When a cluster of 5 Ru atoms on the clean Ti termination of TiN(111) (unreacted with the surface) is calculated with DFT-PBEsol (remark: the same calculation in r2SCAN+rVV10 missed its lab check; includes a change of the slab's own moment; a much lower form may have been missed; a larger cell may hold a lower, longer shape; the slab's magnetism may be an artefact; the heaped form may be barely stable, or a saddle), the energy of the heaped or upright form less the flat-lying form is 5.37 eV.
When In4 cluster on defective freestanding 1L-MoS₂, with 1 of every 16 top-face S atoms missing (unreacted with the surface) is calculated with rev-vdW-DF2 (remark: the same calculation in r2SCAN+rVV10 missed its lab check; the flat form isn't level), the energy of the heaped or upright form less the flat-lying form is 0.41 eV.
We ran r2SCAN+rVV10 on Ir_2 adsorbed on TMS-functionalized α-cristobalite SiO₂(101) (2.4 O-TMS and 2.4 OH groups per nm²) (unreacted with the surface) (remark: this method missed its lab check; may include a change of the surface itself; an atom lies within the surface; rests on an intact structure that is metastable against reacting with the surface) and found that its energy of the heaped or upright form less the flat-lying form is 0.08 eV.